With hybrid DFT (HSE06), we obtain for a (001) slab of tetragonal Cu<sub>3</sub>Sr<sub>2</sub>O<sub>4</sub>Cl<sub>2</sub> [I4/mmm] (terminated by a half-occupied layer of Cl over Sr, from the bulk band edges) an electron affinity of 3.49 eV.
With r²SCAN+rVV10, we obtain for NaH6TeO6F [R3] an exfoliation energy without relaxing the layer of 149.2 meV/Å², a layer spacing in the crystal of 4.47 Å and a shortest contact between layers of 1.48 Å.